Task: estimate the LDA result for kagome FeGe.
Answer: mean density of states in a window of roughly ±0.2 eV centred on EF 0.890 states/eV per atom, spin polarization ratio near the Fermi energy -63.17 % and highest spin magnetic moment among all atomic sites 1.241 μ_B
When it is measured, the ordered moment is 1.67 μB (hexagonal, for Fe, 4.2 K).